Simulation summary

Formula; Symmetry; System; Method; Result
Cu₂GeO₃; Cm; -; r2SCAN; lattice thermal conductivity along the most conductive direction at room temperature (BTE, r2SCAN) 10.57 W/mK
BaTaO3; Pm-3m; (100) surface; r2SCAN; surface energy γ 1.31 J m⁻²
ScAl4N5; R3m; temperature: 300, grain: 20, mass of: Sc, mass: 69.7; Boltzmann equation in r²SCAN, with Sc's mass set to 69.7; "relative coherence contribution to the lattice thermal conductivity at room temperature (BTE, r2SCAN, one element's mass changed) 0.00 %; four-phonon scattering fraction for heat-carrying modes at room temperature from the Boltzmann transport equation with r2SCAN and an altered atomic mass for one element 2.0 %; κ-weighted median phonon MFP at room temperature with mass substitution on one element (Boltzmann transport, r2SCAN meta-GGA) 75.9 nm; lattice thermal conductivity along the a axis at room temperature from the Boltzmann transport equation in r2SCAN with the atomic mass of one element changed 120.44 W/mK; r2SCAN lattice thermal conductivity κ_lat in the b direction at room temperature from the Boltzmann transport equation with one element's mass altered 120.44 W/mK; phonon thermal conductivity in the c direction at room temperature from the BTE with r2SCAN force constants and one element assigned a different mass 23.21 W/mK"
Bi₂ThO₄Cl₂; I4/mmm; wavelength: 248, thickness: 2000, diameter: 80, bias: 5, gap: HSE06, bands: semilocal; a photodiode's simulation (drift-diffusion, with HSE06's gap and AMSET on r²SCAN's bands); "photodetector bandwidth 1.31 GHz; photodiode quantum efficiency (QE) at 248 nm 100 %; efficiency-bandwidth product 1.31 GHz; saturation current density J_sat 515.2 A/cm²"
RhPtAl₂; Fm3̄m; -; PBEsol; "volumetric mass density 10.64 g/cm3; density of states at the Fermi level 0.63 per eV per atom"
Mg₄Ti₂Ta₃N₉; P3̄m1; -; r2SCAN; formation enthalpy -1.41 eV atom⁻¹
Co2Mn10S7; P-4m2; -; r2SCAN; calculated energy gap 0.00 eV
Y₃AlTe₆; Cmc2₁; -; r²SCAN+rVV10; formation enthalpy -1.35 eV atom⁻¹
KNaMg₂H₂F₄; Cmmm; -; r²SCAN+rVV10; cell volume per atom 11.8 Å3/atom
RbHf₂TaO₇; Pnma; -; r²SCANh; formation enthalpy -3.32 eV atom⁻¹
BaCaMgWN₄; I4̄; -; r2SCAN; "volumetric mass density 5.78 g/cm3; decomposition energy (negative if stable) 64 meV/atom; cohesive energy 5.23 eV atom⁻¹"
LuIrSi₃; I4mm; -; r2SCAN; formation enthalpy -0.74 eV atom⁻¹
1T-TaSe2; P-3m1; -; r2SCAN; "ωp,mid/ωp,max (principal values) 1; solar absorptance αs (flat surface) 53 %; Q_LSP (−ε′/ε″) at 1064 nm 0.37; optical reflectance for 1064 nm light 52 %; difference in %R between polarizations (λ = 1064 nm) 47 points"
BaGa₂O₄; P3̄1m; -; r²SCANh; calculated energy gap 4.47 eV
RaAg₂GeS₄; I222; -; r²SCAN, averaged at 300 K, over all directions; ⟨mh*⟩ 0.52 m_0
Ca₄ZnSi₇; C2; -; anisotropic Eliashberg theory in r²SCAN; anisotropic Eliashberg Tc (r2SCAN, with any spin-orbit correction) 0.4 K